Simulation summary

crystal & space group & system & functional & remark & result \\
\hline
α-Al2O3 & R-3c & interstitial Cu, in its lowest form at each charge & DD-r²SCAN & not checked against measurements & relaxation volume at charge +3, Fermi level at the top of the valence band 13.6 Å3; Ω$_{rel}$ for q = +3 with E$_{F}$ at the conduction-band minimum 37.7 Å3 \\
monoclinic HfO2 & P21/c & Zr on Hf's site next to a vacancy of Hf, in the lowest form on its migration path & DFT-PBEsol & a rival form or path lies close; not checked against measurements & relaxation volume at charge -4, Fermi level at the top of the valence band 13.4 Å3; Ω$_{rel}$ for q = -4 with E$_{F}$ at the conduction-band minimum 7.5 Å3 \\
bixbyite yttria & - & N–F defect pair (N$_\text{O}$–F$_\text{O}$), most stable geometry for each charge state & DFT-r2SCAN & not checked against measurements & relaxation volume at charge +1, Fermi level at the top of the valence band 3.9 Å3; Ω$_{rel}$ for q = +1 with E$_{F}$ at the conduction-band minimum 8.3 Å3 \\
diamond cubic Si & Fd-3m & B on Si's site next to a vacancy of Si, in its lowest form at each charge & DD-r²SCAN & - & relaxation volume at charge +1, Fermi level at the top of the valence band -16.6 Å3; Ω$_{rel}$ for q = +1 with E$_{F}$ at the conduction-band minimum -19.3 Å3; linear strain dependence of the formation energy under in-plane biaxial tension on (001), defect charge +1, Fermi level pinned at the valence band edge 130 meV/%; minimum ∂E$_{form}$/∂ε over orientations, uniaxial tension along [110] with lateral relaxation, charge state +1, Fermi level at E$_{v}$ 13 meV/%; max. dE_f/dε over orientations (uniaxial stress ∥ [110], tensile ε > 0, q = +1, E$_{F}$ = E$_{VBM}$) 109 meV/% \\
beta-Ga2O3 & C2/m & Ni on Ga's site, in its lowest form at each charge & DFT-r2SCAN & not checked against measurements & V$_{rel}$ (q = 0) -2.3 Å3 \\
fluorite-type nickel disilicide & - & Sb at the Ni position (Sb$_\text{Ni}$) & RPBE & not checked against measurements & Ω$_{rel}$ 28.5 Å3; rate of change of formation energy with (001) in-plane biaxial tensile strain -142 meV/%; strain derivative of the defect formation energy under uniaxial tension along [100] -42 meV/% \\
Ni3Al & Pm-3m & Cl migration by the interstitial mechanism, at the highest saddle for diffusion in three dimensions, Cl next to 3 Ni and 1 Al & DFT-r2SCAN & run without spin, though r2SCAN would give the crystal moments; rough, from a coarse k-mesh & Ω$_{rel}$ 23.7 Å3 \\
gallium arsenide & No. 216 & Sc substituting for Ga at an extrinsic stacking fault (ESF) on (111), net charge 0 e & r²SCAN (VASP) & - & V$_{rel}$ (far from the fault) 12.0 Å3 \\